Calculated properties

crystal & space group & theory & bulk modulus K [GPa] \\
\hline
lithium magnesium tin selenide (Li$_2$MgSnSe$_4$) & No. 19 & r2SCAN+rVV10 & 27 \\
Ti$_8$CN$_2$ & No. 12 & r²SCAN & 167 \\
barium monogermanide (BaGe) & No. 141 & r2SCAN+rVV10 & 31 \\
Li4ZrO4 & Cmcm & r²SCAN & 77 \\
Tl$_2$Si$_3$O$_7$ & No. 113 & r²SCAN & 54 \\
Mg$_3$Rh$_4$Pd$_2$Ga$_2$Sb & No. 139 & PBEsol & 148 \\
Ru$_5$ZnAl$_7$ intermetallic & No. 65 & r²SCAN & 186 \\
indium molybdenum telluride (InMo$_3$Te$_3$) & No. 176 & r²SCAN & 37 \\
SrAcAlTiO$_6$ & No. 131 & r²SCAN & 192 \\
silver ditungstate (Ag$_2$W$_2$O$_7$) & No. 2 & r²SCAN & 66 \\
Sc$_2$Ru$_3$Ga intermetallic & No. 65 & r²SCAN & 170 \\
barium disilicate (BaSi$_2$O$_5$) & No. 64 & r²SCAN & 121 \\